Computed values

Within HSE06 hybrid DFT, Ir2VNbGe2 (Pm, No. 6) is found to have a calculated minimum direct band gap of 1.35 eV, a calculated band gap with SOC of 1.13 eV and a calculated direct band gap with SOC of 1.32 eV. Within r2SCAN meta-GGA, AgCu7 (Cmmm, No. 65) is found to have a Cu 3d partial density of states at the Fermi level per eV per Cu atom of 0.10 and an Ag 4d partial density of states at the Fermi level per eV per Ag atom of 0.057. Ni2NbS3 (P2_1/m, No. 11) was studied in r²SCAN+rVV10, where its shear modulus μ equals 26.7 GPa, its modulus of elasticity equals 67.9 GPa, its Poisson ratio (ν) equals 0.27, its theoretical density equals 4.98 g/cm3, its bulk modulus equals 36.2 GPa and its A_U equals 5.5. Zr5Sc3 (Cmmm, No. 65) was studied in r2SCAN meta-GGA, where its volume equals 24 A^3/atom. Within r2SCAN meta-GGA, CaZrFe4Si4 (P4/mmm) is found to have a bulk modulus K of 125 GPa. Cr2Li4Si3O10 (C2/c, No. 15) was studied in r²SCAN+U, where its magnetization M equals 0.0 μ_B/atom. Within r²SCAN+rVV10, C16H22O10Pb2 (P-1, No. 2) is found to have an electron DOS effective mass of 4.0 m0, an effective density of states for electrons at room temperature of 2e+20 cm^-3, a CB1–CB2 separation of 0.05 eV, a density of states effective mass of holes of 23 m0, a valence-band effective DOS at room temperature of 2.8e+21 cm^-3 and an energy spacing of the two uppermost valence bands of 1.04 eV. Within r2SCAN meta-GGA, PdCaF4 (I4/mcm, No. 140) is found to have a hole effective mass in the ab plane of 19 m0 and a c-axis hole mass m_h,c of 7.8 m0. Within r2SCAN meta-GGA, HfVGa (Imma) is found to have a magnetization M of 0.1 μ_B/atom. Within r²SCAN+U, åkermanite-type CoBa2Ge2O7 is found to have an average QTAIM atomic volume of Ba of 24.9 Å^3, an average QTAIM atomic volume of Co of 12.0 Å^3, an average QTAIM atomic volume of Ge of 8.5 Å^3 and an average QTAIM atomic volume of O of 16.7 Å^3. Within r2SCAN meta-GGA, NbZr3O (Pm-3m, No. 221) is found to have an imaginary part of the interband dielectric function at 0.5 eV of 35, an imaginary part of the interband dielectric function at 0.75 eV of 50, an imaginary part of the interband dielectric function at 1 eV of 55, an imaginary part of the interband dielectric function at 1.25 eV of 46, an imaginary part of the interband dielectric function at 1.5 eV of 25 and an imaginary part of the interband dielectric function at 2 eV of 22. FeCo3P4 (Pm) was studied in r2SCAN meta-GGA, where its stiffness matrix element C11 equals 395 GPa, its stiffness matrix element C12 equals 155 GPa, its stiffness matrix element C13 equals 105 GPa, its stiffness matrix element C22 equals 320 GPa, its stiffness matrix element C23 equals 148 GPa and its stiffness matrix element C33 equals 369 GPa. GaAgCa3 (Cmcm, No. 63) was studied in r2SCAN meta-GGA, where its stiffness matrix element C44 equals 21.7 GPa, its stiffness matrix element C55 equals 14.3 GPa and its stiffness matrix element C66 equals 23.7 GPa. Within r2SCAN meta-GGA, Ti2Ge (I4/mmm) is found to have an average Ti Bader charge of 0.95 e and an average Ge Bader charge of -1.91 e. A-site-ordered perovskite Mn4Cu3YO12 (Im-3, No. 204) was studied in r²SCAN+U, where its volume dependence of the magnetic moment, ∂ln m/∂ln V equals 0.75 and its bulk modulus equals 219 GPa. Within r2SCAN meta-GGA, NdOBr (neodymium oxide bromide) (P4/nmm, No. 129) is found to have a shear modulus μ of 23.3 GPa, a modulus of elasticity of 55.7 GPa, a Poisson ratio (ν) of 0.19, a theoretical density of 6.05 g/cm3, a bulk modulus of 12.2 GPa and an A_U of 9.1.